AlGa2Ti2 in Cmc21; DFT (r2SCAN); avg. Im ε_inter for λ from 800 to 2500 nm 40
AlGaZnO4 in Imma; r2SCAN shifted to the HSE06 gap; refractive index n along [100] at λ = 589 nm 1.82; refractive index nb at 589 nm 1.84; refractive index at 589 nm for light polarized along c 1.83
GaZn11Mg in C2/m; DFT (r2SCAN); ε″ (interband, 3 eV) 10; ε″ (interband, 5 eV) 2.0
GdTl3I6 in C2; r2SCAN+rVV10; calculated E_gap 2.10 eV
RuAu2Zn5 in I4/mmm; DFT (r2SCAN); reflectance (λ = 450 nm) 50 %; reflectance (λ = 550 nm) 48 %; reflectance (λ = 633 nm) 49 %; reflectance (λ = 650 nm) 50 %
CuYSb in P-6m2; DFT (r2SCAN) (remark: metallic, and in good metals electrons carry most of the heat); ratio of bulk modulus to shear modulus 1.68; longitudinal sound velocity 4.77 km/s; transverse sound velocity 2.75 km/s; Debye velocity 3.05 km/s; Debye temp. 324 K; glass limit of κ_lat 0.73 W/(m·K)
MnFe2Ni9 in P4/mmm; DFT (r2SCAN); Bader partial charge averaged over Mn sites 0.68 e; Bader partial charge averaged over Fe sites 0.52 e; Bader partial charge averaged over Ni sites -0.19 e
AuLaAs in P3m1; DFT (r2SCAN); ρ × λ (worst axis) 22.3 ×10⁻¹⁶ Ω m²
La2Ru2Al in Cmce; DFT (r2SCAN); Al 3p orbital occupancy per atom 1.9; Al 3p-band center vs. EF (occupied states) -2.52 eV
Y3PoI7 in P3m1; r2SCAN+rVV10; V/N 41.0 Å³ per atom
MoCrGaC in P63mc; DFT (r2SCAN); modulus of the chromium nuclear quadrupole coupling e²Qq/h 6.08 MHz; highest zero-field quadrupole resonance frequency of the Cr nuclei 3.04 MHz; electric field gradient Vzz at Ga -14.2 ×10²¹ V/m²; quadrupole asymmetry parameter for gallium 0.00; modulus of the gallium nuclear quadrupole coupling e²Qq/h 58.7 MHz; highest zero-field quadrupole resonance frequency of the Ga nuclei 29.3 MHz
CsBe2UCl8 in R-3; hybrid DFT (HSE06); calculated direct band gap 3.47 eV